First-principles data

Task: estimate the transition-state theory on optB88-vdW//r2SCAN+rVV10 result for HfCl4 adsorbed on a full inhibitor layer of imidazole (bound by imidazole → C3H3N2* + ½ H2; 6.1 per nm²) on bare (110) face of tungsten (1.48 nm² slab cell, gas phase at 10 Pa) (remark: not checked against measurements; with estimated vibrations).
Answer: log10 of the equilibrium fractional coverage by the intact molecule, ignoring reactions (250 °C) -3.9

Task: estimate the transition-state theory on ωB97M-V//r2SCAN+rVV10 result for MoO2Cl2 adsorbed on (NH₂ + H)/Si(100)-(2×1) (1 NH₂ and 1 H per dimer, all NH₂ on the same side of the row) (1.18 nm² slab cell, gas phase at 10 Pa) (remark: not checked against measurements).
Answer: log10 of the equilibrium fractional coverage by the intact molecule, ignoring reactions (250 °C) -3.5

Task: estimate the transition-state theory on rev-vdW-DF2//r2SCAN+rVV10 result for ZrCl4 adsorbed on a full inhibitor layer of aniline (bound by aniline + OH* → C6H6N* + H2O; 4.2 per nm²), less one molecule per cell, on OH-terminated amorphous HfO₂ (6.7 OH nm⁻²) (1.19 nm² slab cell, gas phase at 10 Pa) (remark: not checked against measurements; one patch of a glass that a learned potential made; with estimated vibrations).
Answer: log10 of the equilibrium fractional coverage by the intact molecule, ignoring reactions (250 °C) -1.6

Q: What does transition-state theory on optB88-vdW//r2SCAN+rVV10 give for bis(hexafluoroacetylacetonato)copper adsorbed on methylated amorphous SiO2 (a model of SiOCH), with 2.8 Si-CH3 and 1.4 OH per nm² (2.90 nm² cell, gas at 10 Pa) (remark: not checked against measurements; one patch of a glass that a learned potential made; the slab may have a lower form)?
A: The log10 of the equilibrium fractional coverage by the intact molecule, ignoring reactions (250 °C) is -1.4.

Task: estimate the transition-state theory on optB88-vdW//r2SCAN+rVV10 result for tricarbonyl(trimethylenemethane)ruthenium adsorbed on a full inhibitor layer of butanethiol (bound by BuSH + OH* → C4H9S* + H2O; 5.7 per nm²) on wurtzite CoO(0001) with 5.7 bridging OH per nm² (a model of cobalt's native oxide) (1.40 nm² cell, gas at 10 Pa) (remark: not checked against measurements; this method nearly closes the oxide's gap; with estimated vibrations).
Answer: log10 of the equilibrium fractional coverage by the intact molecule, ignoring reactions (250 °C) -9.6

Task: estimate the transition-state theory on r2SCAN+rVV10 result for H2 adsorbed on a full inhibitor layer of pivalic acid (bound by tBuCOOH → C5H9O2* + ½ H2; 3.8 per nm²) on bare Ru(0001) (1.57 nm² cell, gas at 10 Pa) (remark: this method missed its lab check on layers' densities and losses; a bond of the adsorbed molecule is much longer than in the gas).
Answer: log10 of the equilibrium fractional coverage by the intact molecule, ignoring reactions (250 °C) -4.2

Task: estimate the transition-state theory on optB88-vdW//r2SCAN+rVV10 result for bis(ethylcyclopentadienyl)ruthenium adsorbed on a full inhibitor layer of octylphosphonic acid (bound by OctPO3H2 → PC8H18O3* + ½ H2; 5.0 per nm²), less one molecule per cell, on bare TiN(100) (1.78 nm² cell, gas at 10 Pa) (remark: not checked against measurements; its electronic state is in doubt; with estimated vibrations).
Answer: log10 of the equilibrium fractional coverage by the intact molecule, ignoring reactions (250 °C) -8.0

Q: What does transition-state theory on r2SCAN+rVV10 give for MoCl5 adsorbed on a full inhibitor layer of acetic acid (bound by AcOH + OH* → C2H3O2* + H2O; 4.1 per nm²) on amorphous MoO3 with 4.1 OH per nm² (a model of molybdenum's native oxide) (1.46 nm² cell, gas at 10 Pa) (remark: not checked against measurements; a structure isn't fully relaxed; one patch of a glass that a learned potential made; the reference layer relaxed to a lower form; with estimated vibrations)?
A: The log10 of the equilibrium fractional coverage by the intact molecule, ignoring reactions (400 °C) is -6.4.